## amorphous 4:1:1 indium-gallium-zinc oxide, O atom (of those within 4 Å) whose 1s level changes most at an O vacancy (charge 0)
HSE06 ΔSCF on r²SCAN geometries results
remark: not checked against measurements; a learned potential made the glass; some sites may ionize in a larger cell; some sites aren't minima in HSE06; some sites include a lasting rearrangement of the glass
mean O 1s binding energy of 12 sites minus that of all O atoms in the defect-free film: 0.09 eV
O 1s core-level binding energy shift relative to the O average in the defect-free film (minimum over 12 sites): -0.84 eV
O 1s binding energy minus its mean over O atoms in the defect-free film, highest of 12 sites: 0.83 eV
1σ of the O 1s CLS (N = 12 sites): 0.42 eV

## a-InGaZnO₄ (cooling rate 270 K/ps), O atom (neighbours Ga at 1.82 Å (which has 3 O), Zn at 1.95 Å (4 O), In at 2.18 Å (6 O); 2.9 Å from the defect) at interstitial H (charge -1; as H on metal; nearest metals Ga at 1.6 Å, Ga at 2.3 Å, In at 2.5 Å, Ga at 3.0 Å and Ga at 3.2 Å)
HSE06 ΔSCF on r²SCAN geometries results
remark: not checked against measurements; a learned potential made the glass; usually not the lowest form at this charge; without the cell's charged background, about 0.2 eV higher per unit of positive charge
XPS chemical shift ΔEb of the O 1s level relative to its mean in the defect-free film: -0.22 eV

## sandwich of non-crystalline HfO₂ between TiN(001) slabs (oxygen content raised by 5.2 atoms per nm²), O atom (bonded to 3 Hf at 1.98 to 2.31 Å; 4.9 Å from the defect's centre; 4.4 Å into the amorphous HfO2 from the electrode's outer plane) at an O vacancy (4.2 Å into the amorphous HfO2 from the electrode's outer plane) in a stack
LAK ΔSCF on r²SCAN geometries results
remark: atoms' shifts narrowly missed their lab check; one small model of the interface; the stack has a lower, rebuilt form; includes a wider rearrangement of the stack
O 1s core-level shift relative to the same atom in the defect-free structure: 0.76 eV

## Si(110)/SiO₂/HfO₂ stack, O atom (bonded to 2 Si at 1.62 to 1.65 Å with an angle of 138°; 3.3 Å from the defect's centre; 0.7 Å into the amorphous SiO2 from the Si/SiO2 interface at the channel's upper face) at a Si dangling bond (backed by three Si, a centre of the Pb family) (charge +1; 1.1 Å into the Si from the Si/SiO2 interface at the channel's upper face) in a stack
PBEsol ΔSCF on HSE06 geometries results
remark: atoms' shifts narrowly missed their lab check; one small model of the interface
O 1s core-level shift relative to the same atom in the defect-free structure: 0.24 eV
O 1s chemical shift due to initial-state effects, relative to the same atom in the defect-free system: 0.33 eV
final-state relaxation contribution to the O 1s BE shift vs. the same atom with no defect: -0.09 eV

## alpha-alumina, complex of interstitial H and an O vacancy defect, charge -1, atom: O with 3 Al at 1.79 to 1.89 Å, 3.9 Å from the defect
HSE06 ΔSCF on r²SCAN geometries results
remark: such values missed their lab check
O 1s BE shift vs. pristine crystal: -1.10 eV

## amorphous indium-gallium oxide (1:2 In:Ga), O atom (neighbours Ga at 1.96 Å (which has 5 O), In at 2.11 Å (6 O), In at 2.11 Å (6 O); 3.52 Å from the defect) at an O vacancy holding one H (charge -1; as H on metal; the missing O was bonded to 2 In and 1 Ga; nearest metals Ga at 1.5 Å, In at 2.0 Å, In at 2.4 Å, Ga at 3.0 Å and Ga at 3.4 Å)
LAK ΔSCF on r²SCAN geometries results
remark: not checked against measurements; a learned potential made the glass; metals trap two of the electrons, and in HSE06 such forms are almost never as stable as charge +1; without the cell's charged background, about 0.2 eV higher per unit of positive charge
XPS chemical shift ΔEb of the O 1s level relative to its mean in the defect-free film: -1.13 eV

## a-ZrO₂/a-Al₂O₃ stack, O atom (bonded to 1 Al at 1.88 Å and 2 Zr at 2.05 to 2.14 Å; 2.8 Å from the defect's centre; 1.7 Å into the amorphous ZrO2 from the interface) at an O vacancy (charge +2; 3.1 Å into the amorphous ZrO2 from the interface) in a stack
r²SCAN ΔSCF on HSE06 geometries results
remark: atoms' shifts narrowly missed their lab check; one small model of the interface; includes a wider rearrangement of the stack
ΔEB(O 1s) referenced to the average line position inside the a-ZrO₂ layer without the defect: 1.20 eV

## amorphous 1:1:4 indium-gallium-zinc oxide, O atom (neighbours Ga at 1.87 Å (which has 4 O), Zn at 1.92 Å (4 O), Zn at 2.05 Å (4 O), In at 2.27 Å (6 O); 3.22 Å from the defect) at interstitial H (charge -1; as H on metal; nearest metals Ga at 1.5 Å, In at 2.3 Å, Zn at 2.5 Å, Zn at 2.5 Å and Zn at 3.1 Å)
LAK ΔSCF on r²SCAN geometries results
remark: not checked against measurements; a learned potential made the glass; usually not the lowest form at this charge; includes a lasting rearrangement of the glass; without the cell's charged background, about 0.2 eV higher per unit of positive charge
XPS chemical shift ΔEb of the O 1s level relative to its mean in the defect-free film: 0.46 eV

## amorphous indium-zinc oxide (1:3 In:Zn), O atom (of a hydroxyl; neighbours Zn at 1.98 Å (which has 4 O), In at 2.28 Å (5 O); H at 0.987 Å; 0.99 Å from the defect) at interstitial H (charge +1; as a hydroxyl; nearest metals Zn at 2.3 Å, In at 2.7 Å, Zn at 2.7 Å, Zn at 2.8 Å and In at 2.8 Å)
LAK ΔSCF on r²SCAN geometries results
remark: a learned potential made the glass; without the cell's charged background, about 0.2 eV higher per unit of positive charge
XPS chemical shift ΔEb of the O 1s level relative to its mean in the defect-free film: 1.29 eV

## metal-insulator-metal stack (amorphous HfO₂, Ti₃AlC(001) electrodes), O atom (bonded to 3 Hf at 1.97 to 2.08 Å; 4.1 Å into the amorphous HfO2 from the electrode's outer plane) in a stack
PBEsol ΔSCF on r²SCAN geometries results
remark: atoms' shifts narrowly missed their lab check; one small model of the interface; the stack's own moments are left out; the shift's zero is unsure by a few tenths of an eV
EB − ⟨EB⟩ for O 1s (average taken in amorphous HfO₂, 3–5.5 Å from the metal): -0.21 eV
O 1s ΔBE (initial state only, vs. the a-HfO₂ average taken 3–5.5 Å from the metal): -0.23 eV
ΔBE(O 1s) from final-state screening (vs. a-HfO₂ average at 3–5.5 Å from the metal): 0.02 eV

## periclase (magnesium oxide), B at the Mg position, charge +1, atom: O with 1 B at 1.41 Å and 4 Mg at 2.17 to 2.25 Å, 1.4 Å from the defect
r²SCAN ΔSCF results
remark: such values missed their lab check
O 1s BE shift vs. pristine crystal: 2.36 eV
initial-state contribution to the O 1s core-level shift relative to the perfect crystal: 2.20 eV
core-hole screening component of the oxygen 1s XPS chemical shift vs. the defect-free crystal: 0.16 eV

## a-Hf₀.₅Zr₀.₅O₂/a-SiO₂ stack, O atom (bonded to 2 Hf at 2.05 Å and 1 Zr at 2.15 Å; 1.4 Å into the amorphous Hf0.5Zr0.5O2 from the interface) in a stack
r²SCAN ΔSCF on HSE06 geometries results
remark: atoms' shifts narrowly missed their lab check; one small model of the interface
O 1s XPS peak shift towards higher binding energy from the average position inside the amorphous Hf₀.₅Zr₀.₅O₂: 0.32 eV

## amorphous In-Ga-Zn oxide (In:Ga:Zn = 2:1:3), O atom (neighbours Zn at 1.86 Å (which has 3 O), In at 2.15 Å (6 O), In at 2.17 Å (6 O), In at 2.31 Å (5 O); 2.54 Å from the defect) at an O vacancy (charge 0; the missing O was bonded to 2 In, 1 Ga and 1 Zn; nearest metals Ga at 1.7 Å, In at 2.1 Å, In at 2.4 Å, Zn at 2.7 Å and Zn at 2.9 Å)
HSE06 ΔSCF on r²SCAN geometries results
remark: not checked against measurements; a learned potential made the glass; it may ionize in a larger cell
XPS chemical shift ΔEb of the O 1s level relative to its mean in the defect-free film: 0.26 eV

## amorphous-Al₂O₃/β-Ga₂O₃(-201) stack, O atom (bonded to 3 Ga at 1.78 to 1.94 Å; 2.9 Å from the defect's centre; 1.3 Å into the β-Ga2O3 from the interface) at an O vacancy with added F (charge +1; 1.1 Å into the β-Ga2O3 from the interface) in a stack
r²SCAN ΔSCF on HSE06 geometries results
remark: atoms' shifts narrowly missed their lab check; one small model of the interface; the glass has partly ordered
core-level O 1s binding-energy shift (relative to the mean line inside the β-Ga2O3 without the defect): 0.51 eV

## amorphous Al2O3 on amorphous In3GaZn2O8, O atom (bonded to 2 Zn at 1.95 to 1.96 Å and 2 In at 2.10 to 2.31 Å; 1.7 Å into the amorphous In3GaZn2O8 from the interface) in a stack
PBEsol ΔSCF on HSE06 geometries results
remark: atoms' shifts narrowly missed their lab check; one small model of the interface
O 1s XPS peak shift towards higher binding energy from the average position inside the amorphous In₃GaZn₂O₈: 0.56 eV
initial-state contribution to the O 1s core-level shift relative to the mean line inside the amorphous In₃GaZn₂O₈: 0.47 eV
final-state (relaxation) component of the O 1s chemical shift referenced to the mean peak position inside the amorphous In₃GaZn₂O₈: 0.09 eV

## a-HfO₂/a-SiO₂ stack, O atom (bonded to 1 Si at 1.59 Å and 1 Hf at 2.10 Å with an angle of 127°; 0.6 Å into the amorphous HfO2 from the interface) in a stack
HSE06 ΔSCF results
remark: atoms' shifts narrowly missed their lab check; one small model of the interface
O 1s XPS peak shift towards higher binding energy from the average position inside the amorphous HfO₂: 0.15 eV